Simulation summary

Formula, Space group, Theory, Remark, Formation energy referenced to the C2/m phases of Ca3V2O8 and Sr3V2O8 [meV atom⁻¹]
Sr2CaV2O8, #8, CAM-B3LYP, doubtful: it includes the strain energy of another functional's geometry, 8.190
SrCa2V2O8, #12, r2SCAN meta-GGA, doubtful: the cell and its end members may not have kept one structure, -0.083